DFT results

- slab model of the tetragonal HfO2 (101) surface (P42/nmc, free-standing, 6 cation layers), indexed on a 3.6 × 3.6 × 5.2 Å cell, bare, doped with 1 Zr for Hf per 45 Å² cell, dopants in the second cation layer: PBEsol on r²SCAN+rVV10 geometries (remark: not checked against measurements; the doped film is only metastable) solution energy (taking up monoclinic ZrO2 and giving off monoclinic HfO2) -0.045 eV per Zr, change on doping in the vacuum-level step (face near the dopants minus far face) 0.00 eV